Q: What does PBEsol against the same mixture give for TiRe4OsN2 in P-3m1 (compare: mixture)?
A: The E(compound) − E(competing-phase mixture) in PBEsol is 63 meV atom⁻¹.

Q: What does PBEsol against the same mixture give for SrYS₂ in No. 166 (compare: mixture)?
A: The E(compound) − E(competing-phase mixture) in PBEsol is 21 meV atom⁻¹.

Task: estimate the PBEsol against the same mixture result for LiTh4Sb2Te3 in R-3m (compare: mixture).
Answer: E(compound) − E(competing-phase mixture) in PBEsol 40 meV atom⁻¹

Q: What does PBEsol against the same mixture give for ZrTi₂Ga in No. 63 (compare: mixture)?
A: The E(compound) − E(competing-phase mixture) in PBEsol is 16 meV atom⁻¹.

Q: What does PBEsol against the same mixture give for WCoP in Pnma (compare: mixture)?
A: The E(compound) − E(competing-phase mixture) in PBEsol is -59 meV atom⁻¹.

Task: estimate the PBEsol against the same mixture result for Sr₅La₇Cu₁₂O₃₆ in No. 5 (compare: mixture).
Answer: E(compound) − E(competing-phase mixture) in PBEsol 36 meV atom⁻¹

Task: estimate the PBEsol against the same mixture result for TaSiSb in No. 129 (compare: mixture).
Answer: E(compound) − E(competing-phase mixture) in PBEsol 36 meV atom⁻¹

Task: estimate the PBEsol against the same mixture result for Er₃Pt₂ in No. 164 (compare: mixture).
Answer: E(compound) − E(competing-phase mixture) in PBEsol 32 meV atom⁻¹

Q: What does PBEsol against the same mixture give for ZrTa6B14 in P6/m (compare: mixture)?
A: The E(compound) − E(competing-phase mixture) in PBEsol is 24 meV atom⁻¹.

Task: estimate the PBEsol against the same mixture relaxed again result for NdNi₄In in No. 216 (compare: mixture).
Answer: E(compound) − E(competing-phase mixture) in PBEsol -9 meV atom⁻¹

Task: estimate the PBEsol against the same mixture result for BaLa₂MgO₅ in No. 140 (compare: mixture).
Answer: E(compound) − E(competing-phase mixture) in PBEsol 30 meV atom⁻¹

Task: estimate the PBEsol against the same mixture result for ScCu₂GeSi in No. 129 (compare: mixture).
Answer: E(compound) − E(competing-phase mixture) in PBEsol 27 meV atom⁻¹

Q: What does PBEsol against the same mixture give for Na₄BaO₃ in No. 148 (compare: mixture)?
A: The E(compound) − E(competing-phase mixture) in PBEsol is 50 meV atom⁻¹.

Task: estimate the PBEsol against the same mixture result for B82 Ni₂In (compare: mixture).
Answer: E(compound) − E(competing-phase mixture) in PBEsol 99 meV atom⁻¹